DFT results

Q: What does r²SCAN+SOC give for Rh substituting for Ag in L12 Pt3Ag (Pm-3m) (1 in 8)?
A: The density of states within about 0.4 eV of the Fermi energy is 0.944 states/eV per atom.